{"formula": "C49-TiSi2/aluminum antimonide (110) contact", "xc": "r2SCAN", "interface energy [J/m²]": 0.98}
{"formula": "Mo3Cd/a-HfO2 interface", "xc": "r2SCAN", "remark": "a learned potential made the glass; this method failed a lab check: effective work function on HfO₂", "effective work function [eV]": 3.828}
{"formula": "hexagonal molybdenum disulfide (0001) grown on orthorhombic AlInN2(010) [wurtzite (10-10)]", "xc": "r2SCAN+rVV10", "work of separation [J/m²]": 0.70, "shortest distance across [Å]": 2.78, "interface dipole [eV]": -0.15}
{"formula": "a-HfO2/4H-SiC interface", "xc": "r2SCAN with hybrid band edges", "remark": "a learned potential made the glass; this method failed a lab check: barrier for electrons", "electron barrier [eV]": 1.055, "lab value": "the interface of HfO2 with SiC (4H): conduction band offset = 1.1 eV (HfO2's edge is the higher)"}
{"formula": "R-3m Sb(0001) on Fm-3m LaN(100)", "xc": "r2SCAN+rVV10", "remark": "this method failed a lab check: work of separation", "work of separation [J/m²]": 0.62}
{"formula": "strontium monosilicide/silicon(110) contact, with Cl segregated at the interface", "xc": "r2SCAN with HSE06 band edges", "remark": "this method failed its lab check", "electron barrier [eV]": 0.47, "hole barrier [eV]": 0.65}
{"formula": "Pm-3m ScPt(110) on P-31m CaSb2O6(11-20)", "xc": "r2SCAN+rVV10", "remark": "this method failed a lab check: work of separation", "work of separation [J/m²]": 3.29}
{"formula": "hexagonal thulium(0001)/rhombohedral RbHoO2(0001) contact", "xc": "r2SCAN+rVV10 with HSE06 band edges", "remark": "this method failed a lab check: a barrier's change between two metals on one substrate; 4f levels left out", "electron barrier [eV]": 4.38, "hole barrier [eV]": 0.69}
{"formula": "P-4m2 AlInP2(100) [zincblende (110)] on I-42d CuAlSe2(110)", "xc": "r2SCAN+rVV10", "remark": "not checked against measurements", "valence offset (film less substrate) [eV]": -0.25, "conduction offset (film less substrate) [eV]": 0.04}
{"formula": "P63/mmc Cr2AlC(0001) on Fm-3m NdS(100)", "xc": "r2SCAN+rVV10", "work of separation [J/m²]": 2.23, "shortest distance across [Å]": 2.37, "contact potential [eV]": 2.32}
{"formula": "potassium/H-terminated diamond(111) contact", "xc": "r2SCAN", "interface energy [J/m²]": -0.84}
{"formula": "bcc niobium(110) grown on orthorhombic calcium metaborate (101)", "xc": "r2SCAN+rVV10", "remark": "this method failed a lab check: work of separation", "work of separation [J/m²]": 1.09}